Q: What does PET-OMAD-S (machine-learned potential) give for the (010) surface of InGaN2 (space group Cm) (5.0 Å film)?
A: The γ_surf is 1.61 J/m².

Task: estimate the PET-OMat-S (machine-learned potential) result for a (010)-oriented surface of HfVO4 (space group Pc, monoclinic) (14.8-Å-thick slab).
Answer: γ_surf 1.36 J/m²